First-principles data

We ran r2SCAN on fluorine interstitial defect in amorphous In-Ga-Zn oxide of metal composition In:Ga:Zn = 1:4:1 (fluoride site at q = -1, F–Ga bond lengths 1.91 and 2.09 Å, Fermi level at the CBM, referenced to ½F2) (remark: a learned potential made the glass; not checked against measurements; one site in one model) and found that its formation energy in charge state -1 is -3.48 eV. We ran r²SCAN+rVV10//rev-vdW-DF2 on Ti(C2H5)CpCl2 adsorbed on Al-terminated γ-TiAl(110) (remark: the same calculation in rev-vdW-DF2 missed its lab check; the slab's lower magnetic state isn't used) and found that its formation energy referenced to solid Ti and gas-phase CH4, HCl and H2 is 3.11 eV. We ran r²SCAN on HSE06 geometries on O on N's site next to a vacancy of Si in Si2N2O in Cmc21 (charge 0, spin 1/2, about C1 symmetry, nucleus: O with 2 Si at 1.63 Å, part of the defect, 3.92 Å from the atom with the most spin) (remark: in a test radical the isotropic part was over 25% off the all-electron value) and found that its ¹⁷O hyperfine coupling (A_xx + A_yy + A_zz)/3 is -0.14 MHz and its anisotropic part b of the ¹⁷O hyperfine interaction (A∥ = a_iso + 2b) is -0.14 MHz. When a Zn atom (bonded to 4 O at 1.92 to 2.04 Å) in amorphous Ga-Zn mixed oxide with a molar Ga-to-Zn ratio of 1:5 (undefected host, quenched structure no. 2) is calculated with LAK on r²SCAN geometries (remark: such values missed their lab check; a learned potential made the glass), the ⁶⁷Zn quadrupolar coupling constant C_Q is 28.4 MHz. We ran transition-state theory on r²SCAN+rVV10 on the reaction Ru(EtCp)2 → C14H17Ru* + H* (by C-H scission; Ru(EtCp)2 = bis(ethylcyclopentadienyl)ruthenium) at a full inhibitor layer of ethanol (bound by EtOH → C2H5O* + ½ H2; 5.7 per nm²) on bare Ru(0001) (1.57 nm² cell, gas at 10 Pa) (remark: not checked against measurements; assumes that the H is carried off; the inhibitors move aside, over an unknown barrier; with estimated vibrations) and found that its log10 of the net rate per site in s⁻¹ at 150 °C, ignoring competing reactions is -9.2, its log10 of the net rate per site in s⁻¹ at 250 °C, ignoring competing reactions is -7.8 and its log10 of the net rate per site in s⁻¹ at 350 °C, ignoring competing reactions is -6.7. We ran r2SCAN on a Zn atom (neighbours O at 1.89, 1.90, 1.98 and 2.16 Å; nearest metal Zn at 3.00 Å) in amorphous oxide with a metal composition of In:Ga:Zn = 2:1:3 (undefected host, quenched structure no. 1) (remark: not checked against measurements; a learned potential made the glass) and found that its initial-state Zn 1s binding energy relative to the average for zinc in the defect-free film is -0.09 eV. When N(CH3)2_ads → CH3NCH2_ads + H_ads on aluminum-terminated RuAl(100) is calculated with RPBE//rev-vdW-DF2, the activation energy (E_a) relative to the adsorbed reactant state is 1.16 eV. We ran LDA on Ca and Ta co-doped wurtzite GaN (33.3% and 16.7% of cation sites, respectively) (σ = 0, monodomain, single SQS configuration, Ga24Ca16Ta8N48) (remark: not checked against measurements) and found that its elastic stiffness constant C11 is 193 GPa, its elastic stiffness constant C12 is 108 GPa, its elastic stiffness constant C13 is 93 GPa, its elastic stiffness constant C33 is 129 GPa and its elastic stiffness constant C44 is 54 GPa. When orthorhombic ZrGe2 (zirconium digermanide) in Cmcm (r2SCAN-optimized geometry with lattice parameters c < a < b) is calculated with LAK + Boltzmann transport with a constant relaxation time (remark: the same calculation in r2SCAN missed its lab check on Hall coefficients for a constant mean free path; so anisotropic that a polycrystal's value can lie far from the mean), the low-field Hall coefficient R_0 for H ∥ a at T = 295 K is -25.9 ×10⁻¹⁰ m³/C, the ordinary Hall effect (OHE) coefficient in a weak b-axis magnetic field at 295 K (negative for electrons) is -3.04 ×10⁻¹⁰ m³/C, the 295 K low-field ordinary Hall coefficient (B along c, electrons negative, holes positive) is -30.6 ×10⁻¹⁰ m³/C and the direction-averaged ordinary low-field Hall coefficient R_H at 295 K (negative for electrons) is -19.8 ×10⁻¹⁰ m³/C. We ran HSE06 on r²SCAN+rVV10 geometries on a substrate-free ZrO2 film 3 cation layers thick, cut parallel to the (011) plane of the monoclinic P21/c crystal (uncovered surfaces) (remark: this method missed its lab check; the k-mesh can miss a band edge) and found that its bulk-based ionization potential (IP) of the surface with higher E_vac is 7.80 eV and its IE from the bulk valence band edge (lower-E_vac face) is 7.10 eV. When an O atom (bonded to 2 Si at 1.61 to 1.65 Å with an angle of 138°; 3.4 Å from the defect's centre; 0.8 Å into the amorphous SiO2 from the Si/SiO2 interface at the channel's lower face) at a Si dangling bond (backed by three Si) (charge 0; spin moment 1 μB; 0.7 Å into the Si from the Si/SiO2 interface at the channel's lower face) in a stack of Al2O3 on SiO2/Si(001) is calculated with PBEsol ΔSCF on HSE06 geometries (remark: atoms' shifts narrowly missed their lab check; one small model of the interface; the mean of any spin-split line), the ΔBE of O 1s (reference: mean line inside the a-SiO2 on top of the channel, defect absent) is -1.04 eV. When Co(0001) with Pt in a quarter of its top layer is calculated with RPBE (remark: the added element's arrangement is assumed), the E_vac − E_F is 4.93 eV. When an isolated system of one neutral beryllium atom and one neutral potassium atom (head-on impact, CM-frame energies, lowest electronic state obtained) is calculated with scalar-relativistic r²SCAN (remark: not checked against measurements), the minimum approach distance at an energy of 1 eV is 2.223 Å, the minimum approach distance at an energy of 3 eV is 1.811 Å, the minimum approach distance at an energy of 10 eV is 1.304 Å, the minimum approach distance at an energy of 30 eV is 1.004 Å, the minimum approach distance at an energy of 100 eV is 0.705 Å and the minimum approach distance at an energy of 300 eV is 0.457 Å. When (diethylamino)trimethylsilane adsorbed on bare Cu(111) (0.88 nm² cell) is calculated with r²SCAN+rVV10, the molecular adsorption energy (negative if bound) is -0.90 eV. When V_O near the a-HfO2/a-InGaZn4O7 interface (0.9 Å into the amorphous InGaZn4O7 from interface 2, total charge +1, reaction: H in the O vacancy → the vacancy + H on a nearby anion) is calculated with HSE06 (remark: one path at one site in one model; not checked against measurements), the barrier for the forward reaction is 1.16 eV, the reverse energy barrier is 1.33 eV and the reaction energy is -0.17 eV. When Si adlayer on the Mo(321) surface (in-plane cell area 1.11 nm²) is calculated with RPBE//rev-vdW-DF2, the E_f per adsorbate at 0.9 nm⁻² (average, referenced to SiH4(g) and H2(g)) is -1.51 eV, the E_f per adsorbate at 2.7 nm⁻² (average, referenced to SiH4(g) and H2(g)) is -1.50 eV, the E_f per adsorbate at 5.4 nm⁻² (average, referenced to SiH4(g) and H2(g)) is -1.47 eV, the E_f per adsorbate at 6.3 nm⁻² (average, referenced to SiH4(g) and H2(g)) is -1.32 eV, the E_f per adsorbate at 8.1 nm⁻² (average, referenced to SiH4(g) and H2(g)) is -1.15 eV and the E_f per adsorbate at 10.8 nm⁻² (average, referenced to SiH4(g) and H2(g)) is -0.98 eV. When one impact of a neutral 8 eV He atom on bare W(100) surface (0° off-normal, 0 K slab, initial line of flight 1.86 and 1.91 Å from two W atoms of the top layer, depth z positive into the slab from the outermost host atom) is calculated with r²SCAN molecular dynamics (remark: one trajectory, not a mean), the distance between the projectile and the closest atom at time 0.7 fs is 3.51 Å, the distance between the projectile and the closest atom at time 4 fs is 2.98 Å, the distance between the projectile and the closest atom at time 7.4 fs is 2.51 Å, the distance between the projectile and the closest atom at time 10.9 fs is 2.13 Å, the distance between the projectile and the closest atom at time 14.7 fs is 1.89 Å and the distance between the projectile and the closest atom at time 19.3 fs is 1.62 Å. When the elementary step cyclo[CH(SiH)CHCHCHCH]_ads → cyclo[CH(Si)CHCHCHCH]_ads + H_ads at the Si-terminated Mo3Si(110) surface is calculated with rev-vdW-DF2 (remark: this method missed its lab check; the top lies below the separated reactants or products), the activation energy (E_a) relative to the adsorbed reactant state is 0.18 eV. When the etch step (*O)2SiF2 + CH3F(g) → (*O)SiF3 + *OCH3 (CH3F breaking the Si-O back bond; once the site has reacted with 1 HF) on SiO2(101) surface in the α-cristobalite phase with a silanol number of 4.9 OH/nm² (single silanols) (simulation cell of 1.63 nm²) is calculated with r²SCAN+rVV10, the length of the new silicon–fluorine bond in the reaction product is 1.57 Å and the length of the new oxygen–carbon bond in the reaction product is 1.45 Å. When I atom elimination from MoI5 upon gas-phase electron capture to leave the MoI4⁻ anion is calculated with CCSD(T)//ωB97X-D3(BJ) (remark: not checked against measurements; a large triples correction), the thermodynamic energy threshold E_thr at 0 K is -2.37 eV. When Sb/Ta(110) (single adatom) (unreacted on the surface) is calculated with r²SCAN+rVV10 (remark: this method missed its lab check), the binding energy relative to the free atom (positive = bound) is 4.73 eV. We ran CCSD(T)//ωB97X-D3(BJ) on the reaction NbCl4(g) + e⁻ → NbCl3⁺(g) + Cl⁻(g) + e⁻ (remark: not checked against measurements) and found that its thermodynamic energy threshold E_thr at 0 K is 8.55 eV. We ran r²SCAN ΔSCF on r²SCAN+rVV10 geometries on an O atom (in OH; bonded to H, and to Hf of the surface; accepting an H bond from O) of reacted H2O (split into OH (on Hf) and H (on O)) on bare monoclinic HfO2(-111) (coverage 0.76 per nm²) (remark: not checked against measurements; other products may be lower) and found that its O 1s XPS peak shift in binding energy, referenced to O with 2 bonded H neighbours in H2O vapour is -3.79 eV, its initial-state contribution to the O 1s core-level shift relative to O bonded to 2 H in gas-phase H2O is -0.60 eV and its screening term in ΔE_B(O 1s) relative to O bound to 2 H in H2O(g) is -3.19 eV. We ran r²SCAN+rVV10 on HCOOH on a (2×2)-O overlayer at fcc hollows on Ir(111), θ_O = 1/4 ML (molecular adsorption, coverage 0.98 nm⁻²) (remark: not checked against measurements) and found that its adsorption energy (negative if bound) is -1.13 eV.